Calculated properties

When Li2TlGe (Fm-3m, No. 225) is calculated with r²SCAN, from the optical spectrum, the free-carrier plasma frequency ωp is 7.79 eV.
When SrAgO2 (P4/mmm, No. 123) is calculated with r²SCAN, from the optical spectrum, the free-carrier plasma frequency ωp is 4.55 eV.
We ran PBEsol, from the optical spectrum on PbNb2CF2 (P-3m1, No. 164) (wavelength: 633, thickness: 10) and found that its free-carrier plasma frequency ωp is 5.76 eV.
We ran r²SCAN, from the optical spectrum on Ca2CoGa4Ge2 (I4/mmm, No. 139) and found that its free-carrier plasma frequency ωp is 3.17 eV.
We ran r²SCAN+rVV10, from the optical spectrum on KLu2Te6 (P4mm, No. 99) and found that its free-carrier plasma frequency ωp is 5.78 eV.
When PdCl3 (Immm) is calculated with r²SCAN+rVV10, from the optical spectrum, the free-carrier plasma frequency ωp is 3.63 eV.
When Cu8Sn (I4/mmm, No. 139) is calculated with r²SCAN, from the optical spectrum, the free-carrier plasma frequency ωp is 7.79 eV.
We ran r²SCAN, from the optical spectrum on Ti2TaMo4 (R-3m, No. 166) and found that its free-carrier plasma frequency ωp is 5.21 eV.